amorphous InGaZnO4 (a-InGaZnO4), O atom (bonded to 2 In and 2 Zn; 3.80 Å from the defect) at interstitial H (charge +1; as a hydroxyl; nearest metals Ga at 2.3 Å, Zn at 2.6 Å, In at 2.8 Å, In at 2.9 Å and In at 3.0 Å) / LAK on r²SCAN geometries (remark: such values missed their lab check; a learned potential made the glass; includes a lasting rearrangement of the glass) / nuclear quadrupole coupling constant C_Q of ¹⁷O -2.96 MHz